[r2SCAN with semicore states] amorphous InGaZnO4 (cooled at 270 K/ps), O atom (bonded to 3 Ga at 1.84 to 1.96 Å), defect-free, quenched sample 3 (remark: such values missed their lab check; a learned potential made the glass): ¹⁷O quadrupolar coupling constant C_Q = 6.62 MHz